Computed values

AlSiSe3 in P-31m
functional: HSE06
high-frequency dielectric constant: 6.77
refractive index: 2.60
linear birefringence: 0.620
below-gap reflectance: 0.198
electronic polarizability: 17.9 Å³ per formula unit

AgCuS in Cmcm, holes
functional: HSE06+SOC
max. power factor/τ (Seebeck magnitude ≥ 100 μV/K, T = 300 K): 4.4 ×10¹⁰ W/(m K² s)
max. power factor/τ (Seebeck magnitude ≥ 100 μV/K, T = 600 K): 23 ×10¹⁰ W/(m K² s)

YAl$_{7}$N$_{8}$ in Cm
functional: r²SCAN
elastic modulus c$_{44}$: 89.0 GPa
elastic modulus c$_{55}$: 93.6 GPa
elastic modulus c$_{66}$: 93.7 GPa
elastic modulus c$_{15}$: -2.2 GPa
elastic modulus c$_{25}$: 13.2 GPa
elastic modulus c$_{35}$: 4.6 GPa

HfSnO4 in I41md
functional: r²SCAN
high-frequency dielectric constant: 4.22
ionic dielectric constant ε$_{ion}$: 13.6
refractive index: 2.05
linear birefringence: 0.112
below-gap reflectance: 0.119
electronic polarizability: 9.17 Å³ per formula unit